First-principles data

formula & space group & case & method & remark & result \\
\hline
monoclinic ZrO2 & P2_1/c & platinum on the zirconium site (PtZr), spin-polarized, total moment 1 μB at charge state -3 and 0 μB at charge state -4, not the lowest-energy structure but a metastable one at charge state -3 & HSE06 hybrid DFT & it has rearranged away from the named sites; one charge is never the lowest (negative U) & mass-weighted displacement ΔQ between the charge states (-3/-4) 4.96 amu^½ Å; largest displacement of an atom between the charge states (-3/-4) 0.32 Å \\
beta-Si3N4 & P6_3/m & hafnium-carbon pair (HfSi–CSi), spin-polarized, total moment 1 μB at charge state +1 and 0 μB at charge state 0, not the lowest-energy structure but a metastable one at charge state 0 & r2SCAN meta-GGA & - & mass-weighted displacement ΔQ between the charge states (+1/0) 1.94 amu^½ Å; largest displacement of an atom between the charge states (+1/0) 0.22 Å \\
V_Ga near the interface of pseudomorphic In0.5Ga0.5As on InP(001) & - & in In0.5Ga0.5As, 8.1 Å from interface 1, bonded to 4 As atoms & HSE06 hybrid DFT & one site in one model; one charge is only metastable; the defect moves or rebonds away from this site; a broken-symmetry spin state; this method missed its lab check; includes rebonding & mass-weighted displacement ΔQ between the charge states (0/-1) 21.7 amu^½ Å \\
quartz (SiO2) & P3_221 & fluorine-hafnium pair (F(i)–Hf(Si)), spin-polarized, total moment 1 μB at charge state 0 and 0 μB at charge state -1, not the lowest-energy structure but a metastable one at charge state 0 & DD-r²SCAN & - & mass-weighted displacement ΔQ between the charge states (0/-1) 3.91 amu^½ Å; largest displacement of an atom between the charge states (0/-1) 0.34 Å \\
4H-SiC & - & vacancy-nitrogen pair (VC–NC), hexagonal and quasi-cubic C sites, net spin 0 μB at charge +3 and 1 μB at charge +2, metastable configuration at charge +2 & DD-r²SCAN & the pair isn't bound at some charges & mass-weighted displacement ΔQ between the charge states (+3/+2) 1.67 amu^½ Å; largest displacement of an atom between the charge states (+3/+2) 0.20 Å \\
InGaZnO4 (indium gallium zinc oxide) & P2/m & vacancy-gallium pair (VZn–GaZn), cation-ordered cell, M = 1 μB at charge 0, M = 0 μB at charge -1 & HSE06 hybrid DFT & one charge is never the lowest (negative U) & mass-weighted displacement ΔQ between the charge states (0/-1) 2.66 amu^½ Å; largest displacement of an atom between the charge states (0/-1) 0.12 Å \\
diamond cubic Si & Fd-3m & In on Si's site next to Pt on Si's site, net spin 0 μB at charge +1 and 1 μB at charge 0 & HSE06 hybrid DFT & - & mass-weighted displacement ΔQ between the charge states (+1/0) 3.21 amu^½ Å; largest displacement of an atom between the charge states (+1/0) 0.17 Å \\
α-GaN & - & nitrogen-germanium pair (N(i)–Ge(Ga)), spin-polarized, total moment 2 μB at charge state +2 and 1 μB at charge state +1 & DD-r²SCAN & the pair isn't bound at some charges & mass-weighted displacement ΔQ between the charge states (+2/+1) 1.68 amu^½ Å; largest displacement of an atom between the charge states (+2/+1) 0.10 Å \\